Computed values

We ran PBE0-D3(BJ) on the gas-phase reaction SnF4(C2H4) → SnF4 + C2H4 (remark: a ligand is only loosely held) and found that its closest Sn···C distance to the leaving ligand in the undissociated reactant is 2.848 Å, its upper end of the range of Sn–C distances to the leaving ligand in the optimized reactant structure is 2.852 Å, its total Wiberg-Mayer bond order to the leaving ligand is 0.23, its sum of Bader atomic charges over the leaving ligand in the reactant is 0.14 e and its electronic bond dissociation energy without fragment relaxation is 64 kJ/mol. We ran PBE0-D3(BJ) on the gas-phase reaction Sn(C5Me5)2 → Sn(C5Me5) + C5Me5 and found that its closest Sn···C distance to the leaving ligand in the undissociated reactant is 2.580 Å, its upper end of the range of Sn–C distances to the leaving ligand in the optimized reactant structure is 2.801 Å, its total Wiberg-Mayer bond order to the leaving ligand is 0.96, its sum of Bader atomic charges over the leaving ligand in the reactant is -0.48 e and its electronic bond dissociation energy without fragment relaxation is 281 kJ/mol.